When a Ga atom (bonded to 4 O; 3.90 Å from the defect) at an O vacancy holding one H (charge +1; as H on metal; the missing O was bonded to 1 In and 2 Zn; nearest metals Zn at 2.0 Å, In at 2.1 Å, Zn at 2.3 Å, Ga at 2.8 Å and Ga at 3.0 Å) in InGaZnO<sub>4</sub> in the amorphous phase is calculated with r²SCAN (remark: such values missed their lab check; a learned potential made the glass), the quadrupole coupling C_Q of ⁷¹Ga is 11.1 MHz and the field-gradient asymmetry η is 0.45.